crystal	system	functional	remark	atomic binding energy to the surface, referenced to the atom in vacuum (positive if bound) [eV]
a single Mn adatom on θ-TaN(0001), with a full layer of NH in the places of the next N	unreacted with the surface	RPBE	the same calculation in r2SCAN+rVV10 missed its lab check; rests on an intact structure that is metastable against reacting with the surface; an idealized termination	1.76
single Au adatom on monolayer MoTe2	unreacted on the surface	rev-vdW-DF2	the same calculation in r2SCAN+rVV10 missed its lab check	1.27
a single Fe adatom on monolayer h-BN	unreacted with the surface	PBEsol	the same calculation in r2SCAN+rVV10 missed its lab check	0.57
single Re adatom on hydroxylated monoclinic HfO2(-111), with 2.3 terminal OH and 2.3 bridging OH per nm²	surface reaction allowed	PBEsol	the same calculation in r2SCAN+rVV10 missed its lab check; may include a change of the surface itself; it reacts with the surface, and a lower structure may well be missing	2.77
a single Rh adatom on bare InP(110)	including any reaction with the surface	rev-vdW-DF2	the same calculation in r2SCAN+rVV10 missed its lab check; it reacts with the surface, and a lower structure may well be missing	5.47
a single Ti adatom on bare Ge(100), with buckled dimers (p(2×2))	including any reaction with the surface	PBEsol	the same calculation in r2SCAN+rVV10 missed its lab check; an atom lies within the surface; it reacts with the surface, and a lower structure may well be missing	6.17
single Bi adatom on a free monolayer of MoS2, with one top S in 16 missing	unreacted on the surface	rev-vdW-DF2	the same calculation in r2SCAN+rVV10 missed its lab check	3.14
lone Pt ad-atom directly on TiC(100), with no layer in between	unreacted on the surface	r2SCAN+rVV10	this method missed its lab check	4.85
a single Pd adatom on Si(100)-(2×1), with one H on each dimer atom	including any reaction with the surface	rev-vdW-DF2	the same calculation in r2SCAN+rVV10 missed its lab check; an atom lies within the surface; it reacts with the surface, and a lower structure may well be missing	3.59
one adsorbed Ni atom on an Pt(111) substrate	unreacted on the surface	r2SCAN+rVV10	this method missed its lab check; the program warned about an electronic state	4.18
single Nb adatom on monolayer MoSe2	unreacted on the surface	r2SCAN+rVV10	this method missed its lab check	2.17
a single Mg adatom on bare TaC(100)	unreacted with the surface	r2SCAN+rVV10	this method missed its lab check	1.28